First-principles data

Calculations on Mg3Cu2O5 [Immm] with PBEsol+DMFT yield a maximum PM-phase persistent d-shell moment of 0.718 μ_B and a max. d-shell μ$_{inst}$ of 0.896 μ_B.

With AM05, we obtain for V2Al [I4/mmm] a volume per atom of 14 A^3/atom.

With HSE06+D3(BJ), we obtain for C$_{11}$H$_{15}$CuCl$_{2}$N$_{2}$O$_{2}$ [P1] (under 4 GPa pressure) a theoretical band gap of 1.5 eV.

With HSE06, we obtain for RbNaRhF6 [P312] (remark: doubtful) a theoretical band gap of 2.3 eV.

Calculations on C4O2Se4 [P21/c] (-0.75% biaxial strain in the (010) plane) with HSE06+D3 yield a lattice parameter a of 4.163 Å, a unit-cell parameter b of 12.25 Å, a cell parameter along the c axis of 7.965 Å, a crystal density of 3.255 g/cm3, a nearest-neighbor distance averaged over all atoms of 1.500 Å and a minimum first-shell distance around O of 1.202 Å.

Calculations on RbBe$_{4}$As$_{3}$ [P4/mmm] (in the CsBe$_{4}$As$_{3}$ lattice) with PBEsol yield a theoretical band gap of 0.4 eV.

With r2SCANh, we obtain for ordered Cd$_{0.2}$Zn$_{0.8}$Se$_{0.2}$Te$_{0.8}$ [Imm2] a theoretical band gap of 2.1 eV.

Calculations on Hf$_{2}$NbNi$_{4}$Ge$_{4}$ [Immm] with AM05 (remark: doubtful: it includes the strain energy of another functional's geometry) yield a heat of formation of -0.7 eV atom⁻¹.

Calculations on Fe$_{2}$In$_{3}$ [P$\bar{3}$m1] (-1% equibiaxial strain in (0001)) with PBEsol+DMFT yield a maximum PM-phase persistent d-shell moment of 1.671 μ_B, a max. d-shell μ$_{inst}$ of 2.228 μ_B and a quasiparticle mass enhancement factor m*/m$_{b}$ of 4.129.

Calculations on Mn$_{2}$FeAl$_{3}$ [P4/mmm] (+1% equibiaxial strain in (001)) with PBEsol yield a volume per atom of 12 A^3/atom.

With PET-OMat-S (machine-learned potential), we obtain for CdGaAsSe [R3m] (remark: without LO-TO splitting) a maximum zone-center phonon frequency (no LO-TO splitting) of 231 1/cm.

With r2SCAN, we obtain for CsSn$_{2}$Br$_{5}$ [I4/mcm] (+3% [110] uniaxial strain, lateral dimensions fixed) (remark: doubtful) a conduction-band effective mass of 0.43 m_0.